compound  case  method  remark  Bader charge of the attacked Zr [e]  Bader charge of the leaving O [e]
Zr$_2$Al$_2$O$_7$ with an amorphous structure  reaction Zr-O + HF → Zr-F + H-O of one molecule with one Zr-O bond, at one 2.12 Å bond picked for a low transition state, with the attacked Zr bonded to 6 O, and the leaving O to 2 Al and 1 Zr at angles of 108° and 130° to the bond, before the molecule comes  r2SCAN+rVV10  a learned potential made the glass  2.66  -1.56